DFT results

At the rev-vdW-DF2 level, interstitial F beneath the Al-terminated (110) surface of γ-TiAl (indices of the four-atom cell, the most weakly bound atom of an adsorbed layer of 4.4 F atoms/nm² (3 per cell), with the others left on the surface, most stable site 2.15 to 5 Å deep) shows a largest displacement of a host atom (in the cell, from all its F atoms together) of 0.63 Å and a strain energy of the host lattice (in the cell, from all its F atoms together) of 1.59 eV.
At the PBEsol on HSE06 geometries level, the boron–titanium complex (B<sub>Si</sub>–Ti<sub>Si</sub>) in beta-trisilicon tetranitride (charge 0, spin 1/2, about Cs symmetry, nucleus: Ti with 4 N at 1.86 to 1.96 Å, part of the defect, 1.96 Å from the atom with the most spin) (remark: transition-metal guests' couplings missed their lab check) shows an isotropic ⁴⁷Ti hyperfine coupling a of 3.96 MHz and an axial ⁴⁷Ti hyperfine coupling b (A∥ = a + 2b) of -0.91 MHz.
According to r2SCAN+rVV10, the reaction La-O + H2S → La-SH + H-O of one molecule with one La-O bond in amorphous-phase La<sub>2</sub>Si<sub>2</sub>O<sub>7</sub> (at one 2.43 Å bond picked as typical, with the attacked La bonded to 6 O, and the leaving O to 1 Si and 2 La at angles of 116° and 136° to the bond) (remark: a learned potential made the glass; other bonds change too; rough, as the saddle's unstable mode wasn't resolved; the attacked bond doesn't fully break; a higher saddle may lie on the way) has a zero-point correction to the transition-state energy (relative to the free gas and the empty glass) of 0.09 eV.
According to DD-RSH-CAM, oxygen in an interstitial position in alpha-molybdenum(IV) telluride (remark: this charge state isn't settled) has a distance from the O atom to its nearest neighbour, Mo (charge -1) of 2.02 Å.
At the r2SCAN+rVV10 level, the short-circuited TiN(111)/Pca2_1-Hf<sub>0.5</sub>Zr<sub>0.5</sub>O<sub>2</sub>(001)/TiN(111) heterostructure with each electrode terminated by its Ti plane (8 cation planes thick, ordered alloy, rock-salt TiN strained to fit the film, abrupt single-domain model, polarization counted from cubic fluorite, with W in place of all the outermost cations and 1 O added for each outermost cation at its top interface, polarized toward the top interface, planes counted from the interface that the polarization points away from) (remark: not checked against measurements) shows a mean cation Bader charge in cation plane 7 of 2.63 e and a mean cation Bader charge in cation plane 8 of 1.75 e.
According to HSE06+D3(BJ)//r2SCAN+rVV10, the Re_2 cluster supported on bare rutile TiO<sub>2</sub>(110) (lowest form found, unreacted with the surface) (remark: the same calculation in r2SCAN+rVV10 missed its lab check; depends on the slab's thickness) has a binding energy per atom against free atoms (positive if bound) of 3.80 eV.
At the ωB97M-V/SMD//B3LYP-D4 level, Ge-Ge bond cleavage by HF in the germanium cluster model GeH<sub>2</sub>(GeH<sub>3</sub>)-GeH<sub>3</sub> in water (4 further explicit waters, etchant at 1 mol/L, direct path with no adduct) (remark: this method missed its lab check) shows a Gibbs energy of the reactant complex relative to the separated reactants (25 °C) of 27.6 kJ/mol and a Gibbs energy of the product complex relative to the separated reactants (25 °C) of 32.6 kJ/mol.
At the r2SCAN+rVV10 on r2SCAN geometries level, In_i in amorphous In<sub>2</sub>O<sub>3</sub> (charge +3, Fermi level at mid-gap, mean over cells' lowest sites) (remark: not checked against measurements; a learned potential made the glass; the glass settled further in some cells) shows a solution energy (against bulk In) of -4.30 eV and a solution energy (against a free In atom) of -6.95 eV.
At the r2SCAN+rVV10 level, the (0001) surface of GaN with an F : top-Ga ratio of 3 : 4, loaded with 7.6 HF/nm² (1.05 nm² cell) (remark: a rebuilt layer, which a real surface needn't reach; the polar slab has an unscreened field) shows a number of broken back bonds in the cell of 10.
At the r2SCAN ΔSCF on r2SCAN+rVV10 geometries level, a C atom (in C4H12NSi; bonded to 2 H, N and C; one of 2 alike) of the adsorbed product of the step O-H* + SiH2(NEt2)2 → O-SiH2(NEt2)* + HNEt2 on hydroxylated wurtzite ZnO(10-10), with 3.0 terminal OH, 3.0 bridging OH and 3.0 H2O per nm² (coverage 0.75 per nm²) (remark: its lab check passed, but had no case like this; the product may have lower forms) shows a core-level C 1s binding energy (from the vacuum level of the adsorbate-free surface, calibrated to one measured line) of 290.08 eV.
According to RPBE//rev-vdW-DF2, the reaction Si<sub>3</sub>H<sub>8</sub>* + I* → SiH<sub>3</sub>SiH<sub>2</sub>SiH<sub>2</sub>* + HI* on Si-terminated NbSi<sub>2</sub>(10-12) precovered with 5.2 I per nm² (1.53 nm² cell) (remark: not checked against measurements; an adsorbed state may be short-lived; the layer rearranges into a higher form than its reference, and a lower one may exist) has a reaction energy (each species adsorbed separately) of 0.42 eV.
According to HSE06 hybrid DFT, an N vacancy with 2 H atoms added near the interface between SiO<sub>2</sub> and the polar faces of GaN (1.3 Å into the GaN from interface 1, the Ga face, (0001), of GaN against SiO2) (remark: one site in one model; shallow levels aren't counted; the passivant doesn't stay bonded at the defect; the defect moves or rebonds away from this site; includes a wider rearrangement of the stack; its depth differs with its charge) has a stable charge with the Fermi level at the VBM of GaN of 5 e and a stable charge with the Fermi level at the CBM of GaN of -1 e.
According to HSE06 hybrid DFT, the carbon–selenium complex (C<sub>S</sub>–Se<sub>S</sub>) in molybdenite (moly disulfide) (P6<sub>3</sub>/mmc, #194) (2H polytype, at the measured lattice, charge 0, C3v symmetry, local vibrational mode: the 3rd highest of 3, mostly of atoms other than the defect's C, 2-fold degenerate, in a phonon gap) (remark: its lab check passed, but had no case like this) has a harmonic wavenumber of 257 cm-1.
According to r2SCAN meta-GGA, S-doped AlAs (F-43m, 6.25% of As sites substituted, 1.4×10²¹ cm⁻³) (periodic array of neutral dopants, at the undoped r2SCAN lattice, no spin-orbit coupling) (remark: the same calculation in HSE06 missed its lab check) has a calculated change in the band gap on doping (between the host-like band edges) of 0.036 eV.
At the r2SCAN meta-GGA level, an O atom (bonded to 4 In; 3.85 Å from the defect) at an O vacancy (charge +2; the missing O was bonded to 3 In; nearest metals In at 2.3 Å, In at 2.4 Å, In at 3.3 Å, In at 3.4 Å and In at 4.0 Å) in In<sub>2</sub>O<sub>3</sub> with an amorphous structure (remark: such values missed their lab check; a learned potential made the glass; includes a lasting rearrangement of the glass) shows a quadrupole coupling C_Q of ¹⁷O of -2.47 MHz and a field-gradient asymmetry η of 0.42.
At the transition-state theory with Eckart tunneling on PBE0-D3(BJ)//ωB97X-D3(BJ) level, the gas-phase silylation Ir(acac)3 + SiH4 → Ir(SiH3)(acac)2 + Hacac (Hacac: acetylacetone (enol), acac: acetylacetonate) (remark: not checked against measurements; part of the path wasn't followed, so the barrier may be higher) shows a log10 of the rate constant in cm³ molecule⁻¹ s⁻¹ (100 °C, high-pressure limit) of -22.7, a log10 of the rate constant in cm³ molecule⁻¹ s⁻¹ (200 °C, high-pressure limit) of -20.6, a log10 of the rate constant in cm³ molecule⁻¹ s⁻¹ (300 °C, high-pressure limit) of -19.1 and a log10 of the rate constant in cm³ molecule⁻¹ s⁻¹ (400 °C, high-pressure limit) of -18.1.